(100)-oriented Cs2RhF4Cl2 surface (I4/mmm, no. 139), 3.5 Å film by HSE06 -> mean nearest-neighbor separation 2.277 Å, film thickness measured between the outermost atomic centers 2.563 Å, shortest nearest-neighbor distance 1.904 Å
Ir2Rh7 (P-31m), (11-20) surface, 9.3 Å film by r2SCAN -> work function 4.90 eV
TaV2Mn3 (P4/mmm), neutral V-on-Mn antisite (next to 6 Mn and 8 V), 24-atom cell, from the pure elements by r2SCAN -> ΔEf 0.25 eV
Cd4SeTe3 (Pc), As substituting for Te (site 2 of 3), 1 in 12 by PBEsol -> substitutional energy 1.35 eV
YPo (Fm-3m), (001) surface, 9.4 Å film by LDA -> density of states N(E) averaged over approximately EF ± 0.2 eV 0.616 states/eV per atom
W2SeTe3, Sb_Te center (site 1 of 3) in a sheet, 1 in 18 by PBEsol (remark: doubtful) -> work function 4.63 eV
(11-20)-oriented Ta2AlC surface (R3m, no. 160), 4.6 Å film by r2SCAN+D3(BJ)-ATM+SOC -> work function 3.87 eV
(100)-oriented Sc4TiO4Se4 surface (C2/m, no. 12), 13.1 Å film by r2SCAN -> specific surface energy 0.91 J/m2
(10-11)-oriented Ba2Au3 surface (R-3m, no. 166), 12.2 Å film by r2SCAN+SOC -> work function 1.91 eV
Sc6PtSeS (P-6) by SevenNet-0 (machine-learned potential) -> polycrystalline shear modulus in the Voigt-Reuss-Hill approximation 31.50 GPa, Young's modulus (Voigt–Reuss–Hill average) 85.53 GPa, highest phonon frequency at q = 0 for the cell used in the calculation 266.3 1/cm, enthalpy of mixing ΔH_mix from the P-62m end members Sc6PtSe2 and Sc6PtS2 1.040 meV/atom, Poisson's ratio (Hill) 0.358, polycrystalline longitudinal sound velocity 5.101 km/s
SrMoF6 (R-3, no. 148) by PBEsol -> formation energy per atom -3.00 eV atom⁻¹
MgNiSi3 (C2/m, no. 12), Cu_Ni center, 1 in 10 by rMS-RPBEl -> density of states N(E) averaged over approximately EF ± 0.4 eV 0.238 states/eV per atom
PtCuAl, (110)-cut slab, about 8 Å thick, with Ni for the outermost Cu by LDA -> work function 4.98 eV
(101)-oriented Y2Sc4Sn3O2 surface (I4/mmm, no. 139), 4.3 Å film by PBEsol -> specific surface energy 1.23 J/m2
CoAgCu4 (P4mm, no. 99), neutral Ag_Co center, 54-atom cell by PBEsol -> density of states N(E) averaged over approximately EF ± 0.4 eV 0.579 states/eV per atom, spin polarisation of the electronic states near the Fermi level -47.38 %, cell spin magnetic moment 12.03 Bohr magnetons, maximum spin magnetic moment on a single atom 1.567 Bohr magnetons
(001)-oriented WSi2O6 surface (C2/c, no. 15), 4.8 Å film by LDA -> density of states N(E) averaged over approximately EF ± 0.2 eV 0.328 states/eV per atom
Co2WSi2 (I4/mmm, no. 139) by HSE12s -> density of states N(E) averaged over approximately EF ± 0.4 eV 0.373 states/eV per atom
(100)-oriented Zr4TiIn3 surface (I4/mmm, no. 139), 4.3 Å film by HSE03 (remark: doubtful: it includes the strain energy of another functional's geometry) -> specific surface energy 1.44 J/m2
Mo3VS3Te5 (P1) by r2SCAN+rVV10 -> density of states N(E) averaged over approximately EF ± 0.4 eV 0.312 states/eV per atom
La5As4Bi (R-3m, no. 166) by PBEsol -> density of states N(E) averaged over approximately EF ± 0.2 eV 0.215 states/eV per atom, polycrystalline shear modulus in the Voigt-Reuss-Hill approximation 36.84 GPa, Young's modulus (Voigt–Reuss–Hill average) 93.47 GPa, C11 112.0 GPa, C12 36.79 GPa, C13 51.68 GPa
Zr4Fe2As3 (Amm2) by PBEsol -> formation energy per atom -0.83 eV atom⁻¹
(311)-oriented dinickel boride surface (Fm-3m, no. 225), 8.7 Å film by HSE06 -> work function 4.37 eV
(100)-oriented perovskite strontium hafnium sulfide surface (Pnma, no. 62), 7.0 Å film by r2SCAN+D3(BJ)+SOC -> E_vac − E_VBM 6.25 eV
InGa4AlSb6 (P2, no. 3), neutral In_Ga center (site 2 of 2), 24-atom cell by evGW0@r2SCAN -> computed maximum gap around the Fermi energy 0.992 eV, computed energy gap between occupied and unoccupied states 0.992 eV
Hf3CuZn8 (Cm, no. 8), neutral V_Zn center (site 2 of 4), 36-atom cell, from the pure elements by r2SCAN -> ΔEf 1.81 eV
ZrO2 (Pca21), Ca substituting for Zr, 12.5% Ca by PBEsol -> cell spin magnetic moment 2 Bohr magnetons, maximum spin magnetic moment on a single atom 0.368 Bohr magnetons
Sc2PBi (P63/mmc) by r2SCAN -> lattice parameter a 3.925 Å, lattice constant c 13.57 Å, mass density 6.052 g/cm^3, mean nearest-neighbor separation 2.758 Å, shortest nearest-neighbor distance 2.678 Å
Nb8NiPt3 (I4mm, no. 107) by r2SCAN -> formation energy per atom -0.35 eV atom⁻¹
HfPt5Al (P4/mmm), Ni substituting for Pt (11-fold site), 1 in 20 by r2SCAN -> density of states N(E) averaged over approximately EF ± 0.4 eV 0.353 states/eV per atom
(110)-oriented MgZrPtPd surface (F-43m, no. 216), 13.7 Å film by HSE06 (remark: doubtful) -> density of states N(E) averaged over approximately EF ± 0.2 eV 0.525 states/eV per atom
(110)-oriented LaCN2F surface (P21/m, no. 11), 6.3 Å film by HISS (remark: doubtful: the cells may differ in a second way, such as a distortion that only some of them made, so their differences needn't come from the stated change) -> computed Eg (direct) 5.445 eV
VSn2S5Se (Cm, no. 8), 2D sheet, 1 layer by HSE06+D3(BJ) -> computed E_gap 0.38 eV